Computed values

Crystal & Space group & Case & Theory & Remark & Result \\
\hline
Ca$_{3}$Ni$_{7}$Si$_{2}$ & C2/m & - & BEEF-vdW & - & density of states within about 0.4 eV of the Fermi energy 0.555 states/eV per atom \\
CaPd$_{6}$In$_{6}$ & Immm & $\mathrm{Au_{Pd}}$ center (site 2 of 2), dopant: Au, 16.7% & SCAN+rVV10 & - & density of states within about 0.4 eV of the Fermi energy 0.464 states/eV per atom \\
tetragonal YC2 & I4/mmm & Ba substituting for Y, 1 in 8 & GGA-PBEsol & - & density of states within about 0.4 eV of the Fermi energy 0.254 states/eV per atom \\
SrIr$_{6}$SiAs$_{3}$ & P$\bar{6}$m2 & $\mathrm{V_{As}}$ (q = 0) center, periodic cell with 33 atoms & HSE06 & - & density of states within about 0.4 eV of the Fermi energy 0.304 states/eV per atom \\
Lu$_{5}$ScRu$_{4}$Al$_{2}$ & I4/mmm & - & r²SCAN & - & density of states within about 0.4 eV of the Fermi energy 0.492 states/eV per atom; mixing enthalpy with respect to P4/mmm Sc$_{3}$Ru$_{2}$Al and P4/mmm Lu$_{3}$Ru$_{2}$Al 13.50 meV per atom \\
Nb$_{3}$Al$_{8}$ & C2/m & - & GGA-PBEsol & - & density of states within about 0.4 eV of the Fermi energy 0.415 states/eV per atom \\
Ti$_{4}$VAl$_{2}$C$_{3}$ & R3m & $\mathrm{Si_{C}}$ center (site 2 of 3), substituted fraction x = 1/12 & BEEF-vdW & - & density of states within about 0.4 eV of the Fermi energy 0.452 states/eV per atom \\
Fe$_{2}$CoCuN & P4/mmm & - & r²SCAN & - & density of states within about 0.4 eV of the Fermi energy 0.743 states/eV per atom; spin polarization near the Fermi level -66.70 %; largest local magnetic moment (spin contribution) 2.586 μ_B \\
Ba$_{2}$Mg$_{3}$In$_{4}$Al & P$\bar{4}$m2 & - & r²SCAN+rVV10+SOC & - & density of states within about 0.4 eV of the Fermi energy 0.412 states/eV per atom \\
MgGdAg & P31m & $\mathrm{Y_{Gd}}$ center, substituted fraction x = 1/9 & HSE06 & not the ground state & density of states within about 0.4 eV of the Fermi energy 0.622 states/eV per atom; spin polarization near the Fermi level 5.11 %; net spin magnetisation per cell 64.38 μ_B; largest local magnetic moment (spin contribution) 7.387 μ_B \\
LaPt2Zn4 & P42/mnm & neutral Zn vacancy, 28-atom cell & GGA-PBEsol & - & density of states within about 0.4 eV of the Fermi energy 0.407 states/eV per atom \\
SrNi3Si2 & P63/mmc & neutral Ni vacancy (7-fold site), 36-atom cell & r²SCAN+rVV10 & - & density of states within about 0.4 eV of the Fermi energy 0.459 states/eV per atom \\